Simulation summary

Ga2PtRhTi2 (P-6m2) was studied in hybrid DFT (HSE06), where its bulk modulus equals 179 GPa.
Within optPBE-vdW, CuInMgS3 (Cm) (remark: doubtful: it includes the strain energy of another functional's geometry) is found to have a formation energy of -0.91 eV/atom.
Within HSE03, Nb4AsP3 (Cm) is found to have a computed band gap of 0.00 eV.
Within hybrid DFT (HSE06), Mo2Nb2RhTa (I4mm) (at a pressure of 12 GPa) is found to have a volume of 15.6 Å³/atom.
Experiment gives unstrained S2W (2H, P63/mmc) a band gap of 1.35 eV (single crystal, 300 K, indirect, optical absorption). 2H-S2W (uniaxial strain ε = +2% along [11-20]) was studied in LC-ωPBE, where its computed band gap equals 5.16 eV.
Within MACE-MPA-0 (machine-learned potential), H4LuY (P4/nmm) (m/n superlattice, m = 2, n = 2) is found to have a bulk modulus of 96 GPa.
Within DFT (LDA), Br2Cl2MoO (P1) (remark: doubtful: it includes the strain energy of another functional's geometry) is found to have an energy of mixing from MoOCl4 and MoOBr4 in the I4 structure of -0.431 meV/atom.
NbS (Pm-3m) was studied in hybrid DFT (HSE06), where its density of states within about 0.2 eV of the Fermi level equals 0.433 states/eV per atom.
AlIrRuTa (Pmmm) was studied in DFT (LDA), where its volume equals 14.5 Å³/atom.
NbTa2V2 (Amm2) was studied in DFT (r2SCAN), where its bulk modulus equals 189 GPa.
Ga2MgSe4 (P-42m) was studied in DFT (PBEsol), where its formation energy equals -0.74 eV/atom.
CdAs2 (I4122) (-2.25% uniaxial strain along [110]) was studied in hybrid DFT (HSE06), where its computed smallest direct gap equals 1.448 eV, its energy relative to the unstrained cell equals 2.749 meV/atom and its uniaxial stress, positive in tension equals -1.524 GPa.
Within DFT (PBEsol), Br3ClCsCu2Tl (P1) ((001) in-plane biaxial strain of +1.2%) is found to have a lowest optical phonon at the zone centre (negative if imaginary) of 18.92 cm⁻¹, a mean electronic relative permittivity of 3.789 and a long-wavelength refractive index (mean over directions) of 1.946.
Within hybrid DFT (HSE06), C4Si3Ta (P3m1) (remark: doubtful: it includes the strain energy of another functional's geometry) is found to have a formation energy of -0.09 eV/atom.
Within DFT (PBEsol), Ru4V3Zr (Im-3m) is found to have a volume of 14.1 Å³/atom.
NbAl (P21/m) was studied in MS-B86bl, where its volume equals 16.8 Å³/atom.
CaPt3Zr2 (P4/mmm) was studied in OFR2 (remark: doubtful: it includes the strain energy of another functional's geometry), where its formation energy equals -0.98 eV/atom.
Within DFT (r2SCAN), Ge2Si2VW (P4mm) is found to have a density of 8.697 g/cm³, a mean distance to the nearest neighbour of 2.568 Å, a lattice constant a of 3.226 Å, a lattice constant c of 8.001 Å and a mean distance from the V site to its 10 nearest neighbours of 2.617 Å.
Within DFT (r2SCAN), MgRhPdZn (F-43m) is found to have a lowest optical phonon at the zone centre (negative if imaginary) of 161.2 cm⁻¹.
cubic Al3Ti (+1% strain along [110], no Poisson relaxation) was studied in vdW-DF3-opt1, where its density of states within about 0.2 eV of the Fermi level equals 0.593 states/eV per atom, its mean Fermi velocity equals 5.151 10⁵ m/s, its energy relative to the unstrained cell equals 1.001 meV/atom and its uniaxial stress, positive in tension equals 2.016 GPa.
Within rVV10, InS3Sc (Cmc2_1) is found to have a formation energy of -1.34 eV/atom.
Within DFT (PBEsol), Au2ZnSiSe2S2 (C2) is found to have a mean distance from the Au site to its 4 nearest neighbours of 2.612 Å.
Within HSE06+BSE, AlO6Sr2Ta (Fm-3m) (at the lattice parameters of Ba2AlTaO6) is found to have a binding energy of the lowest direct exciton of 0.819 eV and a refractive index at 589 nm with excitons of 2.140.
Within DFT (PBEsol), BrK3O4 (I4/mmm) is found to have a computed band gap of 0.00 eV.